amorphous InGaZnO4 of low density (5.53 g/cm³), O atom (neighbours Ga at 1.96 Å (which has 4 O), In at 2.21 Å (5 O), In at 2.21 Å (5 O), In at 2.23 Å (6 O)), defect-free, quenched sample 8 | DFT-r2SCAN (remark: not checked against measurements; a learned potential made the glass) | initial-state O 1s binding-energy shift (relative to its element's mean in the defect-free film): 0.62 eV